DFT results

Within r²SCAN, a neutral copper antisite on the palladium site (next to 2 Bi, 2 Cu and 8 Pd) in tetragonal Pd6CuBi [P4/mmm] (simulation box of 32 atoms) is found to have an electronic DOS in a window of about ±0.4 eV centered on the Fermi energy of 0.755 states/eV per atom.